InGaZnO4 in P2/m, Li on Zn's site next to a vacancy of In, with its cations ordered, on the In site with 6 O neighbours at a mean 2.19 Å, net spin 1 μB at charge -1 and 2 μB at charge -2, in a metastable form at charge -1
functional: DD-r²SCAN
remark: may be a broken-symmetry spin state; one charge is never the lowest (negative U); such values missed their lab check
emission FWHM at 0 K for electron capture in charge state -1: 0.54 eV

Zn at the Cu(111)/Ru(0001) coincidence interface, area per solute 0.72 nm², surface cell ratio 13:12, relative rotation 16.1°, residual Ru strain -2.7% / -2.7%
functional: PBEsol
remark: the same calculation in r2SCAN missed its lab check; an idealized interface, with no sites tried inside the Ru; the conductor would break within itself first
solute-induced change in the work of separation per solute atom in the Rice-Wang model, solute on the Cu side after fracture (negative = embrittling): -0.12 eV

Si44N62H26 supercell representing amorphous SiN:H with 20 at% H, one NH3 molecule, one supercell's bottleneck, ring window of 9 Si + 9 N atoms, centered 1.7 Å from the nearest atom of the guest-free host, minimum contact distance d(N–H) = 1.66 Å
functional: rev-vdW-DF2 on r²SCAN+rVV10 geometries
remark: not checked against measurements; the glass is a bond-switching model; for the intact gas, which may also react with the glass
activation energy of permeability (peak of the lowest-barrier path across the glass, gas-phase reference): 1.15 eV
energy barrier for diffusion along the easiest path through the glass (highest point minus lowest-energy site): 1.88 eV

isolated neutral Mn–Ag diatomic system, lowest state found, positive when the dipole vector (− to +) points toward Ag
functional: scalar-relativistic r²SCAN
μ at 0.25 Å separation: -3.19 D
μ at 0.3 Å separation: 1.06 D
μ at 0.35 Å separation: 1.86 D
μ at 0.4 Å separation: 1.78 D
μ at 0.45 Å separation: 1.91 D
μ at 0.5 Å separation: 2.10 D

trimethyl(pyrrolidino)silane adsorbed on amorphous Al2O3 with 7.2 OH per nm², intact molecule, surface coverage 0.90 nm^-2
functional: RPBE-D3//r²SCAN+rVV10
remark: not checked against measurements; one small patch, and a learned potential made the glass; the surface is metastable, as it has a lower form; a bond of the surface opens
electronic adsorption energy ΔE_ads, exothermic negative: -1.18 eV

Al(C2H5)2* → Al(C2H5)* + C2H5* on Al-terminated Al3Ta(110)
functional: RPBE//rev-vdW-DF2
remark: no saddle was found on the path; the top lies below the separated reactants or products
maximum energy along the proposed reaction path, relative to the adsorbed reactant: 0.10 eV

the second intermediate in the aqueous cleavage of the Si-N bond of SiH(NH2)2-NHSiH3 (a cluster model of hydrogen-rich nitride or polysilazane) by HF, 3 further explicit waters, etchant at 1 mol/L, associative path; at this point: adduct
functional: ωB97M-V/SMD//B3LYP-D4
Wiberg bond index of the Si–N bond to the leaving group: 0.82
IAO net charge q(Si) of the central atom: 1.57 e
IAO atomic charge on the departing N atom: -1.17 e
Si–F Wiberg index for the newly created bond: 0.48

Mo (molybdenum) in Im-3m, substitutional In on the Mo site at the maximum of the generalized stacking fault energy (GSFE) curve for 1/2[1-11] slip on the (110) plane
functional: PBEsol on r²SCAN geometries
remark: not checked against measurements
E_seg at the site nearest the fault plane, negative for binding: -0.658 eV